Computed values

Formula, Space group, System, Functional, Result
MnPd6Sn, P4/mmm, 119Sn Mössbauer spectrum, r²SCAN, chemical isomer shift of tin relative to SnO2 or CaSnO3 1.63 mm/s; Mössbauer quadrupole splitting of tin 0.08 mm/s; zz component of the Sn electric-field-gradient tensor in its principal axis system -0.95 ×10²¹ V/m²; η of the EFG at Sn 0.00
Cs3SnPSe7, P-1, 119Sn Mössbauer spectrum, r2SCAN+rVV10, chemical isomer shift of tin relative to SnO2 or CaSnO3 1.61 mm/s; Mössbauer quadrupole splitting of tin 1.14 mm/s; zz component of the Sn electric-field-gradient tensor in its principal axis system 11.9 ×10²¹ V/m²; η of the EFG at Sn 1
ZrSnO4, C2/c, 119Sn Mössbauer spectrum, r²SCAN, chemical isomer shift of tin relative to SnO2 or CaSnO3 0.19 mm/s; Mössbauer quadrupole splitting of tin 0.75 mm/s; zz component of the Sn electric-field-gradient tensor in its principal axis system -8.99 ×10²¹ V/m²; η of the EFG at Sn 0.19
TmNiSn, Pnma, 119Sn Mössbauer spectrum, r²SCAN, chemical isomer shift of tin relative to SnO2 or CaSnO3 1.62 mm/s; Mössbauer quadrupole splitting of tin -0.89 mm/s; zz component of the Sn electric-field-gradient tensor in its principal axis system 10.7 ×10²¹ V/m²; η of the EFG at Sn 0.08
SnP, P4/mmm, Sn-119 Mossbauer data, r²SCAN, chemical isomer shift of tin relative to SnO2 or CaSnO3 2.44 mm/s; Mössbauer quadrupole splitting of tin 1.36 mm/s; zz component of the Sn electric-field-gradient tensor in its principal axis system -16.5 ×10²¹ V/m²; η of the EFG at Sn 0.00
La3IrAl3Sn2, P-62m, Sn-119 Mossbauer data, r²SCAN, chemical isomer shift of tin relative to SnO2 or CaSnO3 1.94 mm/s; Mössbauer quadrupole splitting of tin 1.73 mm/s; zz component of the Sn electric-field-gradient tensor in its principal axis system -20.8 ×10²¹ V/m²; η of the EFG at Sn 0.00
KBeSnCl5, C2/c, Sn-119 Mossbauer data, r2SCAN+rVV10, chemical isomer shift of tin relative to SnO2 or CaSnO3 4.38 mm/s; Mössbauer quadrupole splitting of tin 0.90 mm/s; zz component of the Sn electric-field-gradient tensor in its principal axis system -10.6 ×10²¹ V/m²; η of the EFG at Sn 0.34
Ba3Pd3Sn2, Pnma, Sn-119 Mossbauer data, r²SCAN, chemical isomer shift of tin relative to SnO2 or CaSnO3 1.84 mm/s; Mössbauer quadrupole splitting of tin 0.73 mm/s; zz component of the Sn electric-field-gradient tensor in its principal axis system -8.16 ×10²¹ V/m²; η of the EFG at Sn 0.69
Ag2Au4Sn, Cmmm, Sn-119 Mossbauer data, r²SCAN, chemical isomer shift of tin relative to SnO2 or CaSnO3 2.24 mm/s; Mössbauer quadrupole splitting of tin 0.27 mm/s; zz component of the Sn electric-field-gradient tensor in its principal axis system -3.13 ×10²¹ V/m²; η of the EFG at Sn 0.41
SnTaNbO6, P-31c, Sn-119 Mossbauer data, r²SCAN, chemical isomer shift of tin relative to SnO2 or CaSnO3 4.40 mm/s; Mössbauer quadrupole splitting of tin 0.16 mm/s; zz component of the Sn electric-field-gradient tensor in its principal axis system -1.90 ×10²¹ V/m²; η of the EFG at Sn 0.00
Ruddlesden-Popper Sr2SnO4, I4/mmm, Sn-119 Mossbauer data, r²SCAN, chemical isomer shift of tin relative to SnO2 or CaSnO3 0.08 mm/s; Mössbauer quadrupole splitting of tin 0.50 mm/s; zz component of the Sn electric-field-gradient tensor in its principal axis system -6.00 ×10²¹ V/m²; η of the EFG at Sn 0.00
Y3Pt3InSn2, Amm2, Sn-119 Mossbauer data, r²SCAN, chemical isomer shift of tin relative to SnO2 or CaSnO3 1.66 mm/s; Mössbauer quadrupole splitting of tin 0.57 mm/s; zz component of the Sn electric-field-gradient tensor in its principal axis system -6.89 ×10²¹ V/m²; η of the EFG at Sn 0.10
Mg5Pd4Sn, P4/mmm, 119Sn Mössbauer spectrum, r²SCAN, chemical isomer shift of tin relative to SnO2 or CaSnO3 2.40 mm/s; Mössbauer quadrupole splitting of tin 0.55 mm/s; zz component of the Sn electric-field-gradient tensor in its principal axis system -6.60 ×10²¹ V/m²; η of the EFG at Sn 0.00
Sr3Sn2Ge2, Immm, Sn-119 Mossbauer data, r²SCAN, chemical isomer shift of tin relative to SnO2 or CaSnO3 2.03 mm/s; Mössbauer quadrupole splitting of tin 1.58 mm/s; zz component of the Sn electric-field-gradient tensor in its principal axis system -19.0 ×10²¹ V/m²; η of the EFG at Sn 0.17
Ca2MnSnCl8, P2/m, Sn-119 Mossbauer data, r2SCAN+rVV10, chemical isomer shift of tin relative to SnO2 or CaSnO3 4.40 mm/s; Mössbauer quadrupole splitting of tin -0.29 mm/s; zz component of the Sn electric-field-gradient tensor in its principal axis system 3.38 ×10²¹ V/m²; η of the EFG at Sn 0.36
LaPd2Sn, Pnma, Sn-119 Mossbauer data, r²SCAN, chemical isomer shift of tin relative to SnO2 or CaSnO3 1.62 mm/s; Mössbauer quadrupole splitting of tin -0.93 mm/s; zz component of the Sn electric-field-gradient tensor in its principal axis system 10.8 ×10²¹ V/m²; η of the EFG at Sn 0.46
Fe2SnSb2, C2/c, Sn-119 Mossbauer data, r²SCAN, chemical isomer shift of tin relative to SnO2 or CaSnO3 2.28 mm/s; Mössbauer quadrupole splitting of tin -2.24 mm/s; zz component of the Sn electric-field-gradient tensor in its principal axis system 27.0 ×10²¹ V/m²; η of the EFG at Sn 0.12
MgSn2Te4, C2/m, 119Sn Mössbauer spectrum, r2SCAN+rVV10, chemical isomer shift of tin relative to SnO2 or CaSnO3 3.19 mm/s; Mössbauer quadrupole splitting of tin 1.16 mm/s; zz component of the Sn electric-field-gradient tensor in its principal axis system -14.0 ×10²¹ V/m²; η of the EFG at Sn 0.00
ZnSnAs2, P-4m2, Sn-119 Mossbauer data, r2SCAN+rVV10, chemical isomer shift of tin relative to SnO2 or CaSnO3 1.81 mm/s; Mössbauer quadrupole splitting of tin 0.08 mm/s; zz component of the Sn electric-field-gradient tensor in its principal axis system -0.93 ×10²¹ V/m²; η of the EFG at Sn 0.00
ScZnSn, P63/mmc, 119Sn Mössbauer spectrum, r²SCAN, chemical isomer shift of tin relative to SnO2 or CaSnO3 1.67 mm/s; Mössbauer quadrupole splitting of tin -0.23 mm/s; zz component of the Sn electric-field-gradient tensor in its principal axis system 2.74 ×10²¹ V/m²; η of the EFG at Sn 0.00
Ti5MoSn2, I4/mmm, Sn-119 Mossbauer data, r²SCAN, chemical isomer shift of tin relative to SnO2 or CaSnO3 1.67 mm/s; Mössbauer quadrupole splitting of tin 0.77 mm/s; zz component of the Sn electric-field-gradient tensor in its principal axis system -9.27 ×10²¹ V/m²; η of the EFG at Sn 0.05
NiSn4, Fddd, Sn-119 Mossbauer data, r²SCAN, chemical isomer shift of tin relative to SnO2 or CaSnO3 2.29 mm/s; Mössbauer quadrupole splitting of tin 0.95 mm/s; zz component of the Sn electric-field-gradient tensor in its principal axis system -11.0 ×10²¹ V/m²; η of the EFG at Sn 0.55
Nb4SnC2S, P-6m2, Sn-119 Mossbauer data, r²SCAN, chemical isomer shift of tin relative to SnO2 or CaSnO3 2.00 mm/s; Mössbauer quadrupole splitting of tin 2.24 mm/s; zz component of the Sn electric-field-gradient tensor in its principal axis system -27.0 ×10²¹ V/m²; η of the EFG at Sn 0.00
EuIrSn2, Cmcm, Sn-119 Mossbauer data, r²SCAN, chemical isomer shift of tin relative to SnO2 or CaSnO3 1.78 mm/s; Mössbauer quadrupole splitting of tin -1.19 mm/s; zz component of the Sn electric-field-gradient tensor in its principal axis system 14.2 ×10²¹ V/m²; η of the EFG at Sn 0.31
Au2SnP2, Cmcm, Sn-119 Mossbauer data, r²SCAN, chemical isomer shift of tin relative to SnO2 or CaSnO3 2.92 mm/s; Mössbauer quadrupole splitting of tin -0.48 mm/s; zz component of the Sn electric-field-gradient tensor in its principal axis system 5.42 ×10²¹ V/m²; η of the EFG at Sn 0.70
PtSnF6, C2/m, 119Sn Mössbauer spectrum, r2SCAN+rVV10, chemical isomer shift of tin relative to SnO2 or CaSnO3 -0.10 mm/s; Mössbauer quadrupole splitting of tin 1.83 mm/s; zz component of the Sn electric-field-gradient tensor in its principal axis system -22.1 ×10²¹ V/m²; η of the EFG at Sn 0.06
Fe4SnSb12, Im-3, Sn-119 Mossbauer data, r²SCAN, chemical isomer shift of tin relative to SnO2 or CaSnO3 3.37 mm/s; Mössbauer quadrupole splitting of tin 0.00 mm/s
SrCa2SnTe4, P2/m, 119Sn Mössbauer spectrum, r2SCAN+rVV10, chemical isomer shift of tin relative to SnO2 or CaSnO3 3.84 mm/s; Mössbauer quadrupole splitting of tin 0.07 mm/s; zz component of the Sn electric-field-gradient tensor in its principal axis system -0.79 ×10²¹ V/m²; η of the EFG at Sn 0.20
MgPd2Sn, P4/mmm, 119Sn Mössbauer spectrum, r²SCAN, chemical isomer shift of tin relative to SnO2 or CaSnO3 1.49 mm/s; Mössbauer quadrupole splitting of tin -0.68 mm/s; zz component of the Sn electric-field-gradient tensor in its principal axis system 8.24 ×10²¹ V/m²; η of the EFG at Sn 0.00
Sr4Ga3Sn, Pmm2, Sn-119 Mossbauer data, r²SCAN, chemical isomer shift of tin relative to SnO2 or CaSnO3 1.90 mm/s; Mössbauer quadrupole splitting of tin 0.69 mm/s; zz component of the Sn electric-field-gradient tensor in its principal axis system -7.77 ×10²¹ V/m²; η of the EFG at Sn 0.69
MgPtSn2, P21/m, 119Sn Mössbauer spectrum, r²SCAN, chemical isomer shift of tin relative to SnO2 or CaSnO3 2.06 mm/s; Mössbauer quadrupole splitting of tin -0.54 mm/s; zz component of the Sn electric-field-gradient tensor in its principal axis system 6.37 ×10²¹ V/m²; η of the EFG at Sn 0.38
BaSnP, P4/nmm, Sn-119 Mossbauer data, r2SCAN+rVV10, chemical isomer shift of tin relative to SnO2 or CaSnO3 2.41 mm/s; Mössbauer quadrupole splitting of tin 2.04 mm/s; zz component of the Sn electric-field-gradient tensor in its principal axis system -24.6 ×10²¹ V/m²; η of the EFG at Sn 0.00